At the r²SCAN level, La-substituted polar orthorhombic Hf0.5Zr0.5O2 with La on 6.25% of cation sites and 1.56% of the O sites vacant to compensate it ((111)-oriented film, ε = -2% (biaxial), one Hf15Zr15La2O63 special quasirandom structure, monodomain, x1 along the long cell axis, x3 along P referenced to fluorite) (remark: not checked against measurements) shows an elastic stiffness constant C44 of 84 GPa, an elastic stiffness constant C55 of 77 GPa and an elastic stiffness constant C66 of 110 GPa. At the HSE06 level, Sc-substituted polar orthorhombic HfO2 with Sc on 6.25% of cation sites and 1.56% of the O sites vacant to compensate it (cell and ions relaxed to zero stress, single Hf30Sc2O63 SQS cell, single-domain state, 1 along the long axis, 3 along P measured from the fluorite phase) (remark: not checked against measurements) shows an elastic stiffness constant C44 of 92 GPa, an elastic stiffness constant C55 of 84 GPa and an elastic stiffness constant C66 of 124 GPa. According to HSE06, Al,Ta-codoped polar orthorhombic HfO2 (Pca2₁) with 6.25% Al and 6.25% Ta on the cation sites (cell and ions relaxed to zero stress, single Hf28Al2Ta2O64 SQS cell, single-domain state, 1 along the long axis, 3 along P measured from the fluorite phase) (remark: not checked against measurements) has an elastic stiffness constant C44 of 92 GPa, an elastic stiffness constant C55 of 70 GPa and an elastic stiffness constant C66 of 118 GPa. At the r2SCAN+rVV10 level, Ta/N co-substituted polar orthorhombic HfO2, Ta at 3.12% of the cation sublattice and N at 1.56% of the anion sublattice (cell and ions relaxed to zero stress, single Hf31TaO63N SQS cell, single-domain state, 1 along the long axis, 3 along P measured from the fluorite phase) (remark: not checked against measurements) shows an elastic stiffness constant C44 of 99 GPa, an elastic stiffness constant C55 of 100 GPa and an elastic stiffness constant C66 of 142 GPa.